Computed values

When Zn4Sr3Si2 in C2/m (under an applied pressure of 1.5 GPa) is calculated with WC, the calculated bandgap energy is 0.0 eV.